First-principles data

According to r2SCAN+rVV10, M-type lutetium tantalate in C2/c has a magnetic moment per atom of 0.00 μB per atom.